Compound	Symmetry	Case	Functional	Remark	Result
w-AlN	-	palladium replacing aluminum (PdAl), spin-polarized, total moment 1 μB at charge state -2 and 0 μB at charge state -3	DD-r2SCAN	such values missed their lab check	E(q = -2, Req of q = -3) − E(q = -2, Req of q = -2) 0.92 eV; Huang–Rhys factor for lattice relaxation after the charge-state change -3 → -2, evaluated in charge state -2 39; effective vibrational quantum ħΩ at charge -2 along the generalized coordinate Q between charge states -2 and -3 19 meV; E(q = -3, Req of q = -2) − E(q = -3, Req of q = -3) 0.90 eV; Huang–Rhys factor for lattice relaxation after the charge-state change -2 → -3, evaluated in charge state -3 34; effective vibrational quantum ħΩ at charge -3 along the generalized coordinate Q between charge states -2 and -3 22 meV
alpha-Al2O3	#167	interstitial tantalum atom (Ta_i), spin-polarized, total moment 2 μB at charge state +1 and 1 μB at charge state 0	HSE06	such values missed their lab check	E(q = +1, Req of q = 0) − E(q = +1, Req of q = +1) 1.76 eV; Huang–Rhys factor for lattice relaxation after the charge-state change 0 → +1, evaluated in charge state +1 46; effective vibrational quantum ħΩ at charge +1 along the generalized coordinate Q between charge states +1 and 0 32 meV; E(q = 0, Req of q = +1) − E(q = 0, Req of q = 0) 1.30 eV; Huang–Rhys factor for lattice relaxation after the charge-state change +1 → 0, evaluated in charge state 0 31; effective vibrational quantum ħΩ at charge 0 along the generalized coordinate Q between charge states +1 and 0 33 meV
beta-SiC	-	interstitial nitrogen atom (N_i), spin-polarized, total moment 1 μB at charge state +2 and 0 μB at charge state +1	DD-r2SCAN	the spin is unsure; a lower electronic state was found; such values missed their lab check	E(q = +2, Req of q = +1) − E(q = +2, Req of q = +2) 0.49 eV; Huang–Rhys factor for lattice relaxation after the charge-state change +1 → +2, evaluated in charge state +2 7.1; effective vibrational quantum ħΩ at charge +2 along the generalized coordinate Q between charge states +2 and +1 63 meV; E(q = +1, Req of q = +2) − E(q = +1, Req of q = +1) 0.54 eV; Huang–Rhys factor for lattice relaxation after the charge-state change +2 → +1, evaluated in charge state +1 7.3; effective vibrational quantum ħΩ at charge +1 along the generalized coordinate Q between charge states +2 and +1 68 meV
β-Ga2O3	#12	vanadium replacing gallium, on Ga bonded to 6 O at 2.00 Å on average, magnetization 0 μB per cell at charge +2 and 1 μB per cell at charge +1, not the lowest-energy form at charge +2	HSE06	such values missed their lab check	E(q = +2, Req of q = +1) − E(q = +2, Req of q = +2) 1.08 eV; Huang–Rhys factor for lattice relaxation after the charge-state change +1 → +2, evaluated in charge state +2 29; effective vibrational quantum ħΩ at charge +2 along the generalized coordinate Q between charge states +2 and +1 32 meV; E(q = +1, Req of q = +2) − E(q = +1, Req of q = +1) 1.25 eV; Huang–Rhys factor for lattice relaxation after the charge-state change +2 → +1, evaluated in charge state +1 34; effective vibrational quantum ħΩ at charge +1 along the generalized coordinate Q between charge states +2 and +1 32 meV
diamond cubic Si	#227	tellurium–tellurium complex (TeSi–TeSi), spin-polarized, total moment 0 μB at charge state +2 and 1 μB at charge state +1	HSE06	it has rearranged away from the named sites; such values missed their lab check	E(q = +2, Req of q = +1) − E(q = +2, Req of q = +2) 0.03 eV; Huang–Rhys factor for lattice relaxation after the charge-state change +1 → +2, evaluated in charge state +2 2.1; effective vibrational quantum ħΩ at charge +2 along the generalized coordinate Q between charge states +2 and +1 16 meV; E(q = +1, Req of q = +2) − E(q = +1, Req of q = +1) 0.03 eV; Huang–Rhys factor for lattice relaxation after the charge-state change +2 → +1, evaluated in charge state +1 1.9; effective vibrational quantum ħΩ at charge +1 along the generalized coordinate Q between charge states +2 and +1 16 meV
monoclinic HfO2	-	calcium–hydrogen complex (Ca_Hf–H_i), spin-polarized, total moment 1 μB at charge state 0 and 0 μB at charge state -1	HSE06	one charge is never the lowest (negative U); from an extrapolated curve; such values missed their lab check	E(q = 0, Req of q = -1) − E(q = 0, Req of q = 0) 1.24 eV; Huang–Rhys factor for lattice relaxation after the charge-state change -1 → 0, evaluated in charge state 0 38
wurtzite ZnO	P63mc	C on O's site, net spin 1 μB at charge +3 and 0 μB at charge +2, in a metastable form at charge +3	r2SCAN	one charge is never the lowest (negative U); such values missed their lab check	E(q = +3, Req of q = +2) − E(q = +3, Req of q = +3) 0.77 eV; Huang–Rhys factor for lattice relaxation after the charge-state change +2 → +3, evaluated in charge state +3 54; effective vibrational quantum ħΩ at charge +3 along the generalized coordinate Q between charge states +3 and +2 11 meV; E(q = +2, Req of q = +3) − E(q = +2, Req of q = +2) 0.84 eV; Huang–Rhys factor for lattice relaxation after the charge-state change +3 → +2, evaluated in charge state +2 46; effective vibrational quantum ħΩ at charge +2 along the generalized coordinate Q between charge states +3 and +2 14 meV